r²SCAN run on Sc2HfGaC in P4/mmm, No. 123 finished: reflectance at a wavelength of 450 nm = 55 %, reflectance at a wavelength of 550 nm = 51 %, reflectance at a wavelength of 633 nm = 48 %, reflectance at a wavelength of 650 nm = 48 %
HSE run on InGeSbO6 in P42nm, No. 102 finished: calculated direct band gap = 2.64 eV, calculated band gap including spin-orbit coupling = 2.64 eV, calculated SOC-corrected minimum direct gap = 2.64 eV
r²SCAN run on BaGa3Sn in I4mm, No. 107 finished: Ba 5p orbital occupancy per atom = 5.9, band center ε_5p − EF of occupied Ba states = -14.24 eV, Ga 4s orbital occupancy per atom = 1.2, band center ε_4s − EF of occupied Ga states = -6.33 eV, Ga 4p orbital occupancy per atom = 2.2, band center ε_4p − EF of occupied Ga states = -3.49 eV
r2SCAN shifted to the HSE06 gap run on KLi4NbO5 in P-1 finished: direct absorption onset at α = 1 μm⁻¹ = 5.65 eV, calculated optical absorption onset relative to Eg = 0.06 eV, direct absorption onset at α = 10 μm⁻¹ = 5.91 eV, coefficient of direct absorption for 589 nm light = 0.00 per μm, photovoltaic efficiency limit of a 0.5 μm film from direct optical transitions = 0.0 %
r2SCAN+rVV10 shifted to the HSE06 gap run on CsSmSe2 in R-3m, No. 166 finished: refractive index at 589 nm (E ⊥ c) = 2.48, nc(589 nm) = 2.36
r²SCAN run on CoIr3 in Pmmn, No. 59 finished: calculated band gap including spin-orbit coupling = 0.00 eV
r2SCAN+rVV10 run on C15H14BrNO4 in P1, No. 1 finished: Pugh's ductility index (B/G) = 1.98, longitudinal speed of sound = 3.52 km s⁻¹, vt = 1.93 km s⁻¹, mean sound velocity vm = 2.16 km s⁻¹, θD = 304 K, minimum lattice thermal conductivity = 0.92 W/m·K
r²SCAN run on HfNb2Au6 in R-3m, No. 166 finished: reflectance at a wavelength of 450 nm = 54 %, reflectance at a wavelength of 550 nm = 61 %, reflectance at a wavelength of 633 nm = 62 %, reflectance at a wavelength of 650 nm = 62 %
r2SCAN+U+rVV10 run on Cu2AlBr6 in C2/m finished: Cu 3d orbital occupancy per atom = 9.7, occupied Cu 3d band centre relative to the VBM = -2.43 eV, Al 3p orbital occupancy per atom = 1.5, Br 4p orbital occupancy per atom = 5.4, occupied Br 4p band centre relative to the VBM = -2.28 eV
r²SCAN run on Zn4Ga in C2/m, No. 12 finished: elastic constant C44 = 12.7 GPa, elastic constant C55 = 47.3 GPa, elastic constant C66 = 38.1 GPa, elastic constant C15 = -29.5 GPa, elastic constant C25 = 7.5 GPa, elastic constant C35 = -32.2 GPa
r2SCAN+rVV10 run on AgIn6Bi2 in P21/c, No. 14 finished: average Ag Bader charge = -0.34 e, average In Bader charge = 0.13 e, average Bi Bader charge = -0.23 e
r²SCAN run on ScRhIrSn in I-4m2, No. 119 finished: volume per atom = 16 Å^3/atom